Compound	Space group	Case	Functional	Result	expt.
Ta₁.₂₅Cr₃.₇₅Si₃	I4/mcm	random alloy	r2SCAN	mean absolute spin magnetic moment within Cr atomic spheres 1.87 Bohr magnetons; mean absolute spin magnetic moment within Ta atomic spheres 0.10 Bohr magnetons	-
(001) Cu₂Ga₂Te₃Se surface	C2	terminated by Te over Ga, from the bulk band edges	r2SCAN+rVV10	ionisation energy 4.90 eV	-
CaCuSn3	Cmmm	(001) surface, ending in CaSn over CuSn2 and, on the other side, ending in CuSn2 over CaSn	r2SCAN	average surface energy 0.69 J/m2; tensile surface stress averaged over both faces and all in-plane directions 0.9 N/m	-
ordered Zr₀.₇₅Ti₀.₂₅Te₅	Amm2	-	r2SCAN+rVV10	V/N 33.5 Å³/atom	-
antiperovskite Ca3BiN	Pm-3m	(110) surface, ending in half a plane of Ca over CaBiN, from the bulk band edges	r2SCAN	ionisation energy 1.83 eV	-
open-framework Si (Si24)	-	In substitutional (InSi), Wyck. 8f, x/a = 0, y/b = 0.24, z/c = 0.05	r2SCAN with HSE06 band edges	(0/-) defect level above the top of the valence band 0.03 eV; (0/-) defect level below the bottom of the conduction band 1.00 eV	Si (Fd-3m): defect level above the valence band = 155 meV (for In, acceptor, ionisation energy), defect level above the valence band = 0.16 eV (for In, deep acceptor)
Ca2RhZn3	R-3m	(10-11) surface, ending in Ca over RhZn2	r2SCAN	work function Φ 2.14 eV	-
LaAsO₄	I4₁/a	interstitial H (Hᵢ)	HSE06	(+/-) defect level above the top of the valence band 4.36 eV; (+/-) defect level below the bottom of the conduction band 1.92 eV	-
MgTe₂O₅	Pbcn	antisite Te on the Mg sublattice (TeMg)	r2SCAN with HSE06 band edges	number of unpaired spins in charge state +2 0.00; number of unpaired spins in charge state 0 0.00; number of unpaired spins in charge state -1 1; number of unpaired spins in charge state -2 0.00	-
BaCaSbI	R-3m	-	r2SCAN+rVV10	E_form -1.55 eV/atom	-
(011) TbCoC₂ surface	Amm2	terminated by a half layer of Tb over C and, on the other side, terminated by a half layer of Tb over Co	r2SCAN	average surface energy 2.53 J/m2; tensile surface stress averaged over both faces and all in-plane directions -0.8 N/m	-
(131) monoclinic Nb₆C₅ surface	C2/m	terminated by Nb₆C₅ over Nb₆C₅	r2SCAN	surface energy σ 1.90 J/m2	-